Relaxed structures from a DFT study of interstitial Na at the threading edge (a-type) dislocation in GaN (P63mc)

They can include metastable forms and reference structures, such as a clean host or a free molecule. Learned potentials proposed many of the starting structures, and made any amorphous part.

The defect in the dipole's cell (Ga340N340Na, charge +1), relaxed in r2SCAN:
681
Lattice="27.1075 0 -0.0001 1.6682 27.6389 -0.0003 0 0 10.3674" pbc="T T T"
Ga 16.18 0.23 0.009
Ga 19.545 0.172 0.004
Ga 22.943 0.299 0.002
Ga 12.738 0.458 0.009
Ga 26.333 0.456 0.001
Ga 2.608 0.611 0
Ga 5.982 0.717 0.002
Ga 9.341 0.653 0.004
Ga 17.881 2.905 0.001
Ga 21.197 2.912 -0.001
Ga 14.542 3.007 0.002
Ga 11.13 3.226 0.002
Ga 7.676 3.45 0
Ga 18.019 8.382 0.001
Ga 21.153 8.376 -0.001
Ga 14.914 8.479 0.003
Ga 11.881 8.673 0.002
Ga 19.597 11.138 0.002
Ga 16.535 11.211 0.004
Ga 22.671 11.181 -0.001
Ga 13.53 11.406 0.002
Ga 18.071 13.925 0.007
Ga 21.125 13.902 0.002
Ga 15.073 14.131 0.006
Ga 12.114 14.411 0.001
Ga 9.101 14.594 -0.001
Ga 19.604 16.586 0.004
Ga 16.594 16.81 0.014
Ga 13.648 17.141 0.01
Ga 10.632 17.32 0.005
Ga 7.567 17.398 0.001
Ga 15.285 19.863 0.03
Ga 12.238 20.045 0.013
Ga 2.89 20.096 -0.001
Ga 9.141 20.147 0.005
Ga 6.016 20.161 0.001
Ga 14.042 22.726 0.016
Ga 4.39 22.876 -0.001
Ga 7.617 22.91 0.002
Ga 10.836 22.861 0.007
Ga 19.54 25.045 0.022
Ga 23.029 25.203 0.005
Ga 15.978 25.363 0.022
Ga 26.428 25.375 0
Ga 2.67 25.518 0
Ga 12.614 25.516 0.008
Ga 5.993 25.619 0
Ga 9.295 25.622 0.003
Ga 18.174 19.188 0.228
Ga 17.031 22.738 0.221
N 18.017 8.389 1.949
N 21.151 8.38 1.948
N 14.913 8.492 1.949
N 24.286 8.461 1.945
N 27.385 8.627 1.941
N 11.881 8.696 1.944
N 3.285 8.85 1.927
N 9.041 9.095 1.902
N 6.101 9.218 1.883
N 16.545 11.232 1.943
N 19.598 11.153 1.942
N 22.663 11.197 1.939
N 13.547 11.433 1.942
N 25.697 11.362 1.938
N 1.585 11.58 1.933
N 10.618 11.737 1.929
N 4.526 11.85 1.918
N 7.591 11.915 1.918
N 21.117 13.927 1.932
N 18.083 13.955 1.937
N 24.118 14.097 1.934
N 15.099 14.169 1.943
N 27.102 14.324 1.935
N 12.14 14.439 1.939
N 2.981 14.543 1.931
N 6.038 14.647 1.931
N 9.117 14.614 1.934
N 19.597 16.634 1.92
N 22.561 16.808 1.927
N 16.631 16.889 1.945
N 25.524 17.069 1.936
N 13.672 17.166 1.948
N 1.424 17.263 1.937
N 10.647 17.339 1.944
N 4.484 17.383 1.938
N 7.572 17.41 1.94
N 20.984 19.477 1.9
N 23.877 19.801 1.93
N 26.906 19.976 1.938
N 2.89 20.102 1.942
N 6.016 20.165 1.945
N 9.144 20.153 1.948
N 25.022 22.619 1.949
N 28.261 22.76 1.949
N 19.539 0.137 1.973
N 16.181 0.191 1.977
N 22.937 0.26 1.965
N 12.75 0.417 1.972
N 26.331 0.419 1.96
N 2.607 0.578 1.963
N 9.348 0.627 1.973
N 5.986 0.695 1.97
N 17.879 2.881 1.965
N 21.192 2.885 1.963
N 14.545 2.975 1.969
N 24.545 2.995 1.959
N 0.814 3.145 1.959
N 11.136 3.19 1.971
N 4.226 3.323 1.966
N 7.68 3.437 1.981
N 16.289 5.649 1.961
N 19.547 5.606 1.958
N 22.808 5.645 1.956
N 12.992 5.782 1.966
N 26.1 5.762 1.955
N 2.324 5.933 1.958
N 9.593 6.055 1.976
N 5.749 6.208 1.968
N 18.223 19.581 1.996
N 15.282 19.886 1.956
N 12.242 20.06 1.952
N 21.729 22.416 1.951
N 17.258 22.542 2.005
N 14.069 22.706 1.966
N 4.39 22.865 1.952
N 7.617 22.901 1.955
N 10.839 22.852 1.959
N 19.53 24.997 1.994
N 23.022 25.161 1.97
N 16.014 25.298 1.979
N 26.427 25.343 1.959
N 2.668 25.491 1.957
N 12.627 25.486 1.97
N 5.993 25.599 1.961
N 9.299 25.602 1.965
Ga 19.535 1.999 2.594
Ga 16.199 2.054 2.596
Ga 22.895 2.101 2.592
Ga 12.797 2.26 2.598
Ga 26.27 2.251 2.592
Ga 2.556 2.417 2.594
Ga 9.37 2.485 2.601
Ga 5.968 2.555 2.598
Ga 17.908 4.727 2.594
Ga 21.185 4.731 2.592
Ga 14.612 4.822 2.595
Ga 24.483 4.831 2.59
Ga 0.703 4.975 2.589
Ga 11.239 5.027 2.601
Ga 4.104 5.161 2.593
Ga 7.721 5.295 2.637
Ga 19.58 7.447 2.594
Ga 16.429 7.489 2.596
Ga 22.743 7.484 2.592
Ga 13.316 7.611 2.598
Ga 25.894 7.595 2.59
Ga 1.881 7.747 2.59
Ga 10.283 7.826 2.6
Ga 4.865 7.953 2.589
Ga 18.049 10.221 2.595
Ga 21.143 10.212 2.593
Ga 14.984 10.328 2.596
Ga 24.229 10.295 2.591
Ga 11.979 10.537 2.593
Ga 27.269 10.463 2.588
Ga 3.152 10.679 2.584
Ga 9.058 10.898 2.592
Ga 6.069 10.991 2.585
Ga 19.594 12.971 2.593
Ga 22.663 13.018 2.59
Ga 16.534 13.055 2.596
Ga 25.678 13.196 2.587
Ga 13.538 13.27 2.593
Ga 1.558 13.416 2.585
Ga 10.58 13.553 2.593
Ga 4.534 13.651 2.588
Ga 7.568 13.71 2.59
Ga 21.124 15.727 2.591
Ga 18.051 15.761 2.595
Ga 24.12 15.921 2.585
Ga 15.07 16 2.595
Ga 27.091 16.161 2.586
Ga 12.108 16.266 2.596
Ga 2.986 16.362 2.588
Ga 9.09 16.429 2.594
Ga 6.033 16.461 2.59
Ga 19.565 18.409 2.597
Ga 22.531 18.613 2.581
Ga 16.665 18.736 2.617
Ga 25.457 18.905 2.586
Ga 13.706 19.001 2.601
Ga 1.382 19.092 2.587
Ga 4.469 19.208 2.589
Ga 7.574 19.234 2.592
Ga 10.664 19.165 2.597
Ga 23.509 21.605 2.581
Ga 15.648 21.691 2.6
Ga 26.698 21.796 2.582
Ga 2.802 21.929 2.586
Ga 12.408 21.887 2.59
Ga 6.009 21.995 2.589
Ga 9.209 21.983 2.591
Ga 21.356 24.239 2.6
Ga 17.697 24.285 2.616
Ga 24.791 24.437 2.589
Ga 14.265 24.543 2.589
Ga 28.144 24.586 2.587
Ga 4.354 24.698 2.589
Ga 7.641 24.737 2.591
Ga 10.928 24.688 2.593
Ga 19.521 26.899 2.598
Ga 22.943 27.007 2.593
Ga 16.083 27.132 2.596
Ga 26.346 27.171 2.592
Ga 2.619 27.323 2.591
Ga 12.673 27.333 2.596
Ga 5.984 27.442 2.592
Ga 9.317 27.449 2.594
Ga 7.533 8.398 2.717
Ga 20.533 21.128 2.698
N 21.185 4.747 4.549
N 24.479 4.851 4.546
N 0.694 4.997 4.546
N 19.581 7.448 4.541
N 16.434 7.486 4.541
N 22.74 7.487 4.538
N 13.329 7.602 4.538
N 25.882 7.592 4.533
N 1.855 7.734 4.526
N 10.305 7.803 4.529
N 4.821 7.924 4.513
N 7.517 8.111 4.52
N 18.045 10.213 4.536
N 21.143 10.205 4.534
N 14.975 10.312 4.536
N 24.232 10.284 4.531
N 27.272 10.446 4.528
N 11.965 10.515 4.533
N 3.155 10.662 4.521
N 9.037 10.849 4.512
N 6.078 10.954 4.499
N 16.518 13.038 4.533
N 19.59 12.961 4.531
N 22.671 13.005 4.527
N 13.517 13.247 4.533
N 25.69 13.177 4.527
N 1.57 13.396 4.526
N 10.56 13.527 4.526
N 4.545 13.63 4.518
N 7.563 13.688 4.518
N 18.038 15.74 4.527
N 21.129 15.711 4.519
N 24.127 15.904 4.522
N 15.048 15.976 4.534
N 27.1 16.141 4.528
N 12.094 16.246 4.535
N 2.996 16.346 4.527
N 6.036 16.447 4.527
N 9.083 16.413 4.53
N 19.578 18.366 4.503
N 22.514 18.604 4.506
N 16.633 18.686 4.541
N 25.448 18.888 4.53
N 13.709 18.985 4.545
N 1.381 19.08 4.533
N 4.471 19.2 4.535
N 7.576 19.227 4.537
N 10.665 19.154 4.541
N 23.471 21.609 4.538
N 26.686 21.798 4.54
N 2.799 21.933 4.542
N 12.414 21.884 4.55
N 6.012 21.998 4.544
N 9.215 21.984 4.547
N 28.138 24.605 4.549
N 19.535 2.019 4.559
N 16.195 2.073 4.562
N 22.895 2.129 4.553
N 12.797 2.288 4.562
N 26.266 2.281 4.551
N 2.555 2.446 4.557
N 9.369 2.506 4.569
N 5.97 2.575 4.567
N 17.91 4.74 4.552
N 14.616 4.838 4.555
N 11.242 5.052 4.563
N 4.098 5.185 4.556
N 7.707 5.306 4.591
N 20.346 21.206 4.551
N 15.625 21.683 4.559
N 17.702 24.335 4.577
N 21.346 24.262 4.571
N 24.778 24.456 4.554
N 14.267 24.562 4.562
N 4.354 24.715 4.55
N 10.933 24.701 4.557
N 7.645 24.751 4.553
N 19.518 26.914 4.574
N 22.941 27.038 4.559
N 16.084 27.161 4.564
N 26.342 27.202 4.552
N 2.618 27.351 4.553
N 12.673 27.357 4.563
N 5.986 27.464 4.557
N 9.318 27.468 4.56
Ga 21.712 22.416 5.146
Ga 16.179 0.227 5.191
Ga 19.545 0.172 5.187
Ga 22.943 0.298 5.185
Ga 12.742 0.454 5.191
Ga 26.333 0.456 5.184
Ga 2.608 0.611 5.184
Ga 5.982 0.717 5.185
Ga 9.341 0.653 5.187
Ga 17.881 2.904 5.185
Ga 21.197 2.912 5.183
Ga 14.542 3.006 5.186
Ga 24.547 3.026 5.181
Ga 0.813 3.178 5.18
Ga 11.131 3.225 5.185
Ga 4.224 3.36 5.179
Ga 7.676 3.45 5.184
Ga 19.551 5.618 5.182
Ga 16.293 5.66 5.182
Ga 22.809 5.658 5.179
Ga 12.996 5.795 5.179
Ga 26.096 5.776 5.175
Ga 2.318 5.946 5.168
Ga 9.587 6.073 5.173
Ga 5.76 6.254 5.162
Ga 18.019 8.383 5.185
Ga 21.153 8.376 5.182
Ga 14.914 8.479 5.187
Ga 24.286 8.455 5.18
Ga 27.378 8.611 5.178
Ga 11.882 8.674 5.186
Ga 3.271 8.828 5.174
Ga 8.999 9.037 5.17
Ga 6.114 9.166 5.156
Ga 19.597 11.138 5.186
Ga 16.535 11.212 5.188
Ga 22.671 11.182 5.183
Ga 25.706 11.342 5.179
Ga 13.531 11.407 5.185
Ga 1.592 11.558 5.176
Ga 10.591 11.705 5.179
Ga 4.539 11.822 5.173
Ga 7.583 11.889 5.176
Ga 18.071 13.928 5.189
Ga 21.124 13.904 5.185
Ga 15.076 14.137 5.187
Ga 24.133 14.075 5.179
Ga 27.118 14.299 5.177
Ga 12.114 14.411 5.185
Ga 2.995 14.52 5.178
Ga 6.039 14.63 5.179
Ga 9.101 14.594 5.182
Ga 19.598 16.594 5.195
Ga 16.608 16.828 5.196
Ga 22.571 16.791 5.174
Ga 25.536 17.044 5.177
Ga 13.651 17.14 5.192
Ga 1.435 17.244 5.18
Ga 10.633 17.32 5.188
Ga 4.488 17.37 5.182
Ga 7.568 17.398 5.184
Ga 20.962 19.493 5.151
Ga 23.865 19.782 5.174
Ga 15.281 19.86 5.216
Ga 12.239 20.046 5.193
Ga 26.902 19.964 5.18
Ga 2.89 20.096 5.182
Ga 9.141 20.147 5.188
Ga 6.016 20.161 5.184
Ga 25.016 22.625 5.165
Ga 14.045 22.73 5.19
Ga 28.26 22.772 5.178
Ga 4.39 22.876 5.182
Ga 7.616 22.91 5.184
Ga 10.836 22.861 5.187
Ga 19.544 25.042 5.208
Ga 23.027 25.202 5.188
Ga 15.989 25.346 5.203
Ga 26.428 25.375 5.183
Ga 2.67 25.518 5.183
Ga 12.617 25.515 5.189
Ga 5.993 25.619 5.184
Ga 9.295 25.622 5.186
Ga 18.209 19.329 5.313
Ga 17.121 22.657 5.283
N 22.941 0.266 7.148
N 26.334 0.423 7.144
N 2.608 0.58 7.146
N 17.88 2.881 7.149
N 21.192 2.886 7.147
N 24.546 2.997 7.143
N 0.815 3.146 7.143
N 4.226 3.324 7.149
N 16.289 5.649 7.144
N 19.547 5.606 7.141
N 22.808 5.645 7.139
N 12.992 5.782 7.149
N 26.101 5.763 7.139
N 2.325 5.934 7.141
N 18.017 8.389 7.133
N 21.151 8.38 7.131
N 14.913 8.492 7.133
N 24.286 8.461 7.129
N 27.385 8.626 7.125
N 11.88 8.695 7.127
N 3.285 8.85 7.111
N 9.041 9.095 7.086
N 6.101 9.218 7.066
N 16.545 11.231 7.127
N 19.598 11.152 7.125
N 22.664 11.196 7.123
N 13.546 11.431 7.126
N 25.698 11.359 7.122
N 1.586 11.58 7.117
N 10.618 11.737 7.112
N 4.526 11.85 7.101
N 7.591 11.915 7.102
N 21.117 13.924 7.116
N 18.083 13.954 7.121
N 24.121 14.09 7.117
N 15.097 14.164 7.125
N 27.103 14.323 7.119
N 12.14 14.438 7.124
N 2.982 14.542 7.115
N 6.038 14.647 7.114
N 9.116 14.614 7.117
N 19.598 16.635 7.111
N 22.572 16.789 7.106
N 16.624 16.869 7.127
N 25.528 17.066 7.119
N 13.671 17.166 7.132
N 1.427 17.262 7.12
N 10.646 17.339 7.127
N 4.485 17.382 7.121
N 7.572 17.409 7.124
N 21.018 19.425 7.067
N 18.203 19.544 7.13
N 23.89 19.801 7.119
N 15.273 19.89 7.147
N 26.915 19.978 7.121
N 2.894 20.102 7.126
N 12.237 20.061 7.135
N 6.017 20.165 7.129
N 9.142 20.154 7.132
N 21.864 22.461 7.098
N 17.183 22.581 7.111
N 25.075 22.636 7.12
N 14.026 22.728 7.142
N 28.278 22.765 7.13
N 4.394 22.867 7.135
N 7.615 22.902 7.138
N 10.828 22.856 7.141
N 26.435 25.351 7.142
N 2.671 25.494 7.141
N 5.993 25.6 7.144
N 9.297 25.604 7.148
N 19.539 0.137 7.157
N 16.181 0.19 7.16
N 12.747 0.421 7.155
N 9.345 0.63 7.156
N 5.985 0.696 7.154
N 14.545 2.975 7.153
N 11.135 3.192 7.154
N 7.68 3.438 7.165
N 9.592 6.055 7.159
N 5.749 6.208 7.152
N 19.53 24.989 7.181
N 23.034 25.176 7.154
N 15.997 25.312 7.163
N 12.619 25.494 7.152
Ga 15.572 21.725 7.74
Ga 19.534 2 7.777
Ga 16.2 2.054 7.779
Ga 22.897 2.104 7.776
Ga 12.795 2.264 7.781
Ga 26.271 2.253 7.776
Ga 2.556 2.418 7.778
Ga 9.369 2.487 7.784
Ga 5.968 2.556 7.782
Ga 17.908 4.727 7.777
Ga 21.185 4.732 7.775
Ga 14.612 4.822 7.778
Ga 24.484 4.832 7.774
Ga 0.704 4.976 7.773
Ga 11.239 5.028 7.784
Ga 4.104 5.161 7.777
Ga 7.72 5.296 7.821
Ga 19.58 7.446 7.777
Ga 16.429 7.489 7.78
Ga 22.743 7.484 7.775
Ga 13.316 7.611 7.781
Ga 25.895 7.595 7.774
Ga 1.882 7.747 7.774
Ga 10.282 7.826 7.784
Ga 4.865 7.953 7.772
Ga 18.049 10.22 7.779
Ga 21.143 10.211 7.777
Ga 14.984 10.327 7.78
Ga 24.229 10.294 7.775
Ga 11.978 10.536 7.777
Ga 27.27 10.462 7.772
Ga 3.152 10.679 7.768
Ga 9.057 10.898 7.776
Ga 6.07 10.991 7.768
Ga 19.594 12.97 7.777
Ga 22.664 13.016 7.774
Ga 16.534 13.053 7.779
Ga 25.681 13.191 7.771
Ga 13.536 13.266 7.776
Ga 1.559 13.415 7.769
Ga 10.579 13.553 7.777
Ga 4.534 13.651 7.772
Ga 7.568 13.71 7.774
Ga 21.125 15.724 7.773
Ga 18.052 15.757 7.779
Ga 24.129 15.909 7.77
Ga 15.062 15.991 7.776
Ga 27.095 16.159 7.769
Ga 12.106 16.265 7.779
Ga 2.988 16.361 7.772
Ga 9.09 16.429 7.777
Ga 6.034 16.46 7.774
Ga 19.559 18.418 7.765
Ga 22.564 18.578 7.77
Ga 16.651 18.704 7.764
Ga 25.472 18.901 7.77
Ga 13.698 18.999 7.788
Ga 1.388 19.09 7.771
Ga 4.471 19.207 7.773
Ga 7.574 19.234 7.776
Ga 10.661 19.164 7.78
Ga 23.609 21.621 7.772
Ga 26.727 21.799 7.768
Ga 2.81 21.93 7.77
Ga 12.386 21.888 7.775
Ga 6.01 21.995 7.773
Ga 9.203 21.983 7.775
Ga 21.379 24.249 7.787
Ga 17.655 24.31 7.766
Ga 24.803 24.448 7.771
Ga 14.25 24.557 7.773
Ga 28.149 24.589 7.771
Ga 4.355 24.7 7.772
Ga 7.64 24.738 7.775
Ga 10.924 24.69 7.776
Ga 19.523 26.896 7.781
Ga 22.948 27.016 7.778
Ga 16.078 27.143 7.778
Ga 26.349 27.177 7.776
Ga 2.621 27.325 7.775
Ga 12.669 27.339 7.779
Ga 5.984 27.443 7.776
Ga 9.316 27.451 7.778
Ga 7.533 8.398 7.901
Ga 20.891 21.086 7.862
Na 18.295 21.313 8.542
N 20.413 21.207 9.65
N 19.534 2.018 9.743
N 16.196 2.074 9.745
N 22.895 2.129 9.737
N 12.796 2.29 9.746
N 26.267 2.281 9.735
N 2.555 2.446 9.74
N 17.91 4.74 9.736
N 21.185 4.746 9.733
N 14.616 4.839 9.739
N 24.479 4.851 9.73
N 0.694 4.997 9.73
N 11.242 5.053 9.746
N 4.098 5.185 9.74
N 19.581 7.448 9.724
N 16.434 7.486 9.725
N 22.74 7.486 9.722
N 13.329 7.602 9.721
N 25.882 7.592 9.717
N 1.855 7.734 9.71
N 10.305 7.803 9.713
N 4.821 7.924 9.697
N 7.517 8.111 9.704
N 18.045 10.212 9.72
N 21.144 10.205 9.718
N 14.975 10.311 9.72
N 24.233 10.284 9.715
N 27.272 10.446 9.712
N 11.964 10.514 9.716
N 3.155 10.662 9.705
N 9.037 10.849 9.696
N 6.078 10.954 9.683
N 16.517 13.037 9.716
N 19.59 12.961 9.714
N 22.672 13.004 9.71
N 13.514 13.245 9.717
N 25.69 13.177 9.711
N 1.57 13.396 9.71
N 10.559 13.527 9.71
N 4.545 13.63 9.701
N 7.563 13.688 9.701
N 18.037 15.738 9.711
N 21.134 15.709 9.7
N 24.126 15.906 9.707
N 15.038 15.968 9.716
N 27.1 16.141 9.712
N 12.092 16.246 9.719
N 2.995 16.346 9.711
N 6.036 16.447 9.711
N 9.083 16.413 9.714
N 19.568 18.372 9.682
N 22.503 18.607 9.695
N 16.626 18.677 9.705
N 25.447 18.888 9.712
N 13.71 18.987 9.73
N 1.38 19.08 9.717
N 4.47 19.2 9.718
N 7.576 19.227 9.721
N 10.666 19.154 9.724
N 23.479 21.614 9.729
N 15.651 21.692 9.724
N 26.688 21.799 9.727
N 2.8 21.933 9.727
N 12.416 21.883 9.735
N 6.012 21.998 9.728
N 9.216 21.984 9.732
N 17.695 24.321 9.745
N 24.781 24.456 9.737
N 14.264 24.56 9.747
N 28.139 24.605 9.733
N 4.354 24.715 9.734
N 10.933 24.701 9.74
N 7.645 24.75 9.736
N 22.941 27.038 9.744
N 16.082 27.169 9.746
N 26.342 27.202 9.737
N 2.619 27.351 9.737
N 12.673 27.357 9.747
N 5.986 27.464 9.741
N 9.318 27.468 9.744
N 9.369 2.506 9.753
N 5.97 2.575 9.751
N 7.707 5.306 9.775
N 21.348 24.26 9.755
N 19.516 26.914 9.757
Ga 5.76 6.253 10.346
Ga 6.114 9.166 10.34
Ga 24.547 3.026 10.365
Ga 0.813 3.178 10.364
Ga 4.224 3.36 10.363
Ga 19.551 5.618 10.365
Ga 16.294 5.66 10.366
Ga 22.809 5.658 10.363
Ga 12.996 5.795 10.363
Ga 26.096 5.776 10.359
Ga 2.317 5.946 10.351
Ga 9.586 6.073 10.357
Ga 24.286 8.454 10.364
Ga 27.378 8.612 10.362
Ga 3.271 8.828 10.358
Ga 8.999 9.037 10.354
Ga 25.706 11.342 10.363
Ga 1.592 11.558 10.36
Ga 10.591 11.705 10.363
Ga 4.538 11.822 10.357
Ga 7.583 11.889 10.359
Ga 24.132 14.076 10.364
Ga 27.118 14.299 10.361
Ga 2.995 14.52 10.362
Ga 6.039 14.63 10.363
Ga 22.57 16.793 10.365
Ga 25.537 17.044 10.362
Ga 1.435 17.244 10.365
Ga 4.488 17.369 10.366
Ga 20.947 19.496 10.356
Ga 23.863 19.78 10.361
Ga 26.901 19.963 10.365
Ga 21.713 22.423 10.363
Ga 25.019 22.627 10.364
Ga 28.261 22.772 10.365
